First-principles data

trigonal Al2Ta3Ti3C4 (P3m1, No. 156) by r2SCAN → phonon-limited basal-plane resistivity at room temperature 25.54 μΩ cm, e-ph resistivity at room temperature (I ∥ c) 108.8 μΩ cm, electron-phonon coupling constant λ 0.293, average distance an electron travels between collisions at room temperature 7.423 nm
monoclinic ordered Sc0.5Ga0.5N (C2/m, No. 12), cell parameters taken from ScInN2 by LDA → computed E_g 0.84 eV
cubic magnesium orthogermanate (Fd-3m, No. 227), under uniaxial strain of +1.2% in the [001] direction by HSE06+BSE → RI at 589 nm (incl. excitons) 1.847; vs experimental value: unstrained Mg2GeO4 (spinel, Fd-3m): refractive index 1.768 (at 589 nm)
Cu2Al2TeSeS2 (P1) by PBEsol → ΔE_f -0.62 eV per atom
TiZrTa2N4 (Pmm2) by r2SCAN → ΔE_f -1.54 eV per atom
cubic TaTiK2O6 (Fm-3m, No. 225) by HSE06 → computed E_g 0.00 eV
orthorhombic FeZr2 (Cmcm, No. 63) by PBEsol → total magnetic moment per atom 0.03 μ_B/atom
cubic Ag3Zn (Pm-3m, No. 221) by rev-vdW-DF2 → volume per atom 16.8 A^3/atom
monoclinic Hg3K6O (C2/m, No. 12), external pressure of 3 GPa by r2SCAN → unit cell dimension a 14.15 Å, cell length b 7.241 Å, length of lattice vector c 5.758 Å, theoretical density 4.832 g cm⁻³, average nearest-neighbor distance 2.632 Å, shortest Hg nearest-neighbour distance 2.798 Å
orthorhombic Pt3CoO6 (Cmmm, No. 65), external pressure of 2 GPa by MS1 (remark: not the ground state) → maximum spin magnetic moment on a single atom 2.709 μ_B
orthorhombic InLa3Mg2 (Cmmm, No. 65) by SG4 → volume per atom 29.8 A^3/atom
tetragonal GaPt2Mg (I4/mmm, No. 139) by PET-OMat-S (machine-learned potential) → volume per atom 15.4 A^3/atom
rhombohedral ordered Mg0.4Zn0.6S (R3m, No. 160), shear strain of +3.38% between the [1-100] and [11-20] directions by CHGNet 0.3.0 (machine-learned potential) → E_strain 1.285 meV atom⁻¹, τ_shear 0.564 GPa
triclinic Au2P2Se3S (P1, No. 1) by LDA → density of states within about 0.4 eV of the Fermi energy 0.238 states/eV per atom
tetragonal GaInAsP (P-4m2, No. 115) by PET-OMat-S (machine-learned potential) → volume per atom 25.1 A^3/atom
double perovskite barium magnesium tungstate (Fm-3m, No. 225) by rSCAN (remark: doubtful) → hole effective mass m_h* harmonically averaged over directions 1.627 m_e
monoclinic PbSnGe3Si3 (Pm, No. 6), under biaxial strain of -1.6% in the (001) plane by r2SCAN → volume per atom 24.5 A^3/atom
trigonal Nb3HfC2N2 (P3m1, No. 156) by MACE-MPA-0 (machine-learned potential) → lowest ω_opt(Γ) (< 0 if imaginary) 66.12 cm⁻¹
monoclinic BiYK2Te4 (P2/m, No. 10) by r2SCAN (remark: doubtful) → CBM effective mass 0.25 m_e
monoclinic Cs4SiGeS6 (Cm, No. 8), external pressure of 8 GPa by HSE06 (remark: without LO-TO splitting) → highest phonon wavenumber at q = 0 (without LO–TO splitting) 625 cm⁻¹
tetragonal ZnFe2MnN (P4/mmm, No. 123) by N12 → total magnetic moment per atom 0.75 μ_B/atom
cubic silver tetracyanoborate (P-43m, No. 215), uniaxially strained by -3% along [001], zero transverse strain by PBEsol → computed E_g 4.10 eV
tetragonal GaCu3 (I4/mmm, No. 139) by PBEsol → density of states within about 0.2 eV of the Fermi energy 0.298 states/eV per atom, average v_F 10.90 10⁵ m/s
rhombohedral Hf2C (R-3m, No. 166) by PET-OMAD-S (machine-learned potential) → Hill shear modulus 67.51 GPa, isotropic Young's modulus in the Voigt–Reuss–Hill (VRH) scheme 172.1 GPa, elastic stiffness constant C11 267.1 GPa, elastic stiffness constant C12 72.63 GPa, elastic stiffness constant C13 49.95 GPa, elastic stiffness constant C33 266.1 GPa
orthorhombic RuTi (Pnma, No. 62) by r²SCAN+rVV10 → density of states within about 0.2 eV of the Fermi energy 0.666 states/eV per atom
Ta3Sn (Pm-3n), -1.2% biaxial strain in the (001) plane by r2SCAN → density of states within about 0.2 eV of the Fermi energy 1.054 states/eV per atom, E_strain 5.021 meV atom⁻¹, mean biaxial stress (tension positive) -4.057 GPa
trigonal ZnCdMgO3 (P3m1, No. 156), uniaxially strained by +1.5% along [1-100], zero transverse strain by HSE06 → computed E_g 1.98 eV
Ga3AsSb2 (P3m1), at 4 GPa by r2SCAN → volume per atom 25.2 A^3/atom
rhombohedral GaCuNiSr (R3m, No. 160) by r2SCAN (remark: without LO-TO splitting) → highest phonon wavenumber at q = 0 (without LO–TO splitting) 242 cm⁻¹
tetragonal ZrMgN2 (I41/amd, No. 141), under biaxial strain of -1% in the (001) plane by MS-PBEl → E_strain 3.361 meV atom⁻¹, mean biaxial stress (tension positive) -4.399 GPa
orthorhombic ordered Hf0.5Ti0.5Si (Amm2, No. 38) by optB88-vdW → computed E_g 0.00 eV
trigonal ordered Sn0.5Ge0.5 (P-3m1, No. 164), external pressure of 1 GPa by r2SCAN → density of states within about 0.2 eV of the Fermi energy 0.190 states/eV per atom, average v_F 4.535 10⁵ m/s, intraband plasma frequency ω_p (isotropic average) 2.265 eV, intraband plasma energy for polarisation parallel to the basal plane 2.550 eV, bare c-axis plasma frequency ω_p,c 1.544 eV, product of resistivity and electron mean free path, averaged over directions 53.38 10⁻¹⁶ Ω m²